At the LAK on r²SCAN geometries level, a Ga atom (bonded to 5 O; 3.85 Å from the defect) at an O vacancy holding one H (charge +1; as H on metal; the missing O was bonded to 2 In and 2 Ga; nearest metals Ga at 1.9 Å, In at 2.2 Å, Ga at 2.6 Å, In at 2.8 Å and In at 3.5 Å) in amorphous InGaZnO4 quenched at 270 K/ps (remark: such values missed their lab check; a learned potential made the glass) shows a C_Q(⁷¹Ga) of 20.4 MHz.
At the rev-vdW-DF2//r²SCAN+rVV10 level, MoO2Br2 adsorbed on a full inhibitor layer of aniline (bound by aniline → C6H6N* + ½ H2; 4.5 per nm²) on clean TiN(100) surface (1.78 nm² supercell) (remark: not checked against measurements; it binds more strongly between the inhibitors; its electronic state is in doubt) shows an adsorption energy for molecular (undissociated) adsorption, negative if favorable of -0.37 eV.
According to HSE06, Ru on Nb's site in B-Nb2O5 (C2/c) (remark: less sure for a partly filled d or f shell; a charge may not be stable; the host's gap is unsure) has a (3+/2+) CTL above the VBM of 0.65 eV, a (3+/2+) CTL below the CBM of 3.52 eV, a (2+/1+) CTL above the VBM of 0.85 eV and a (2+/1+) CTL below the CBM of 3.32 eV.
At the HSE06 level, Si-site K (KSi) in 3C-SiC shows a most positive stable charge state of 1 e and a minimum stable charge state of -1 e.
According to r²SCAN+rVV10, yttrium-doped Hf0.5Zr0.5O2 in the polar Pca2_1 phase, Y on 12.5% of cation sites with compensating V_O on 3.12% of O sites ((001)-oriented film, ε = -2% (biaxial), one Hf14Zr14Y4O62 special quasirandom structure, monodomain, x1 along the long cell axis, x3 along P referenced to fluorite) has a clamped-ion term e33^(0) of 0.53 C/m2, an e33, ionic part of -0.78 C/m2 and a clamped-ion elastic modulus C33 of 449 GPa.
According to RPBE//r²SCAN+rVV10, the removal of one surface atom as Mo(g) on initially bare Mo(110), after adsorbing 21.5 H per nm² (0.84 nm² cell) (remark: not checked against measurements; an upper bound) has an energy cost of removal at the easiest site found, with any ligands abstracted from the surface of 5.81 eV.
At the PBEsol on r²SCAN geometries level, the recoil ejection of CH3 from the surface of Si(111), with one CH3 on each top Si atom (COM kick to CH3 along the outward normal, 1 C-Si bond to slab, group's C at depth 0.40 Å from topmost atom, A_cell = 1.15 nm², T = 0 K) (remark: the same calculation in r2SCAN missed its lab check on differences between elements' cohesive energies) shows a ΔE for removal of neutral CH3 to infinity (all atoms frozen) of 3.77 eV.
According to HSE06 on r²SCAN geometries, an O atom (bonded to 2 In, 1 Ga and 1 Zn at 1.97 to 2.27 Å) in amorphous phase of In-Ga-Zn-O with 3:1:1 cation stoichiometry (quenched sample no. 1, free of defects) (remark: such values missed their lab check; a learned potential made the glass) has a C_Q (e²qQ/h) of ¹⁷O of 1.20 MHz.
According to LDA, wurtzite Zn0.67Mg0.33O with Be on 8.33% of the cation sites (stress-free, one quasi-random Zn28Mg16Be4O48 cell) (remark: not checked against measurements) has a longitudinal wave velocity along the c axis at constant electric displacement of 7.09 km s⁻¹.
According to r²SCAN+rVV10 on rescaled rev-vdW-DF2 geometries, I in place of one Si atom in the top plane of the Si-terminated PtSi(011) surface (axes b < a < c, I relaxes off the site) (remark: the same calculation in rev-vdW-DF2 missed its lab check on pure metals; metastable, as the impurity lies lower away from the site) has an I_Si defect formation energy with chemical potentials fixed by gas-phase HI minus ½ H2 for I and the elemental solid for Si of -0.94 eV and a ΔE_seg (this site minus the equivalent site at 5.1 Å depth) of -4.94 eV.
At the RPBE level, interstitial C at the (103)[010] symmetric tilt grain boundary in C11b WSi2 (area per solute atom of 1.00 nm²) (remark: not checked against measurements) shows a Rice-Wang ΔW_sep per solute, most favorable free-surface site on either side of the fracture (< 0 embrittling) of -1.91 eV.
At the HSE06 ΔSCF on r²SCAN geometries level, the vacancy–vacancy complex (VO–VSn) in rutile SnO2 (P42/mnm) (charge -2, atom: Sn with 5 O at 1.93 to 2.10 Å, 2.3 Å from the defect) (remark: such values missed their lab check, which had only other elements) shows an EB(Sn 3d) − EB(Sn 3d, perfect crystal) of -0.37 eV.
At the ωB97M-V with measured sublimation enthalpies level, the reaction 1/2 [RhCl3]2(g) + SiH3CH3(g) → Rh(s) + SiCl3CH3(g) + 3/2 H2(g) (remark: this method missed its lab check) shows a ΔH_298K for the reaction of -5.27 eV.
At the harmonic transition-state theory on RPBE//rev-vdW-DF2 level, the reaction cyclo[C(CH2CH3)(SiH3)CHCHCHCH]* → cyclo[C(CH2CH3)(SiH2)CHCHCHCH]* + H* on Si-terminated CoSi2(111) (remark: the reactant is unbound in this method, so this means little) shows a log10 of the forward rate constant in s⁻¹ at 200 °C of -0.6, a log10 of the forward rate constant in s⁻¹ at 300 °C of 1.1 and a log10 of the forward rate constant in s⁻¹ at 400 °C of 2.4.
At the PBE0-D3(BJ)//ωB97X-D3(BJ) level, H⁻ formation from gaseous AlH(OH)2 by electron-induced ion-pair dissociation, leaving Al(OH)2⁺ (remark: not checked against measurements; a structure keeps a stray imaginary mode) shows a thermochemical threshold at 0 K of 10.24 eV.
According to r²SCAN on r²SCAN+rVV10 geometries, reacted Cl2 (split into 2 × Cl (on Ge)) on clean Ge(100)-p(2×2) with buckled dimers (adsorbed at an areal density of 0.78/nm²) (remark: other products may be lower) has a ΔE_vac relative to the adsorbate-free surface of 0.52 eV.